Computed values

At the DFT-r2SCAN level, Hf2CSn MAX phase (space group P6_3/mmc) shows an atomic volume of 17.3 A^3/atom.